{"compound": "Zr₃GaC₂", "space_group": "P6₃/mmc", "system": "temperature: 1600", "method": "PET-MAD corrected by r²SCAN, by classical dynamics at 300 K", "linear thermal expansion coefficient at 300 K from molecular dynamics with a DFT-corrected potential [ppm/°C]": 7.7}